## SiHCl3 adsorbed on Ru/Si-terminated CsCl-type RuSi(110) precovered with 6.2 CO per nm², surface cell area 0.97 nm²
rev-vdW-DF2 results
longest Cl-Si bond length within the adsorbate: 2.05 Å
Si-H bond length within the adsorbate: 1.48 Å

## SiHCl3 adsorbed on silicon-terminated PtSi(011) (lattice axes b < a < c) with a precoverage of 15.8 Si per nm², surface cell area 1.58 nm²
rev-vdW-DF2 results
remark: the search may have missed a lower arrangement of the layer
longest Cl-Si bond length within the adsorbate: 2.05 Å
Si-H bond length within the adsorbate: 1.48 Å

## SiH2Cl2 on Si-terminated C54 TiSi2(111) with preadsorbed CH3CH(CH3)O (4.4 nm⁻²), surface cell area 1.36 nm²
rev-vdW-DF2 results
remark: the surface itself rearranges; the layer rearranges into a lower form than its reference; an adsorbed state may be short-lived; the search may have missed a lower arrangement of the layer
longest Cl-Si bond length within the adsorbate: 2.06 Å
Si-H bond length within the adsorbate: 1.48 Å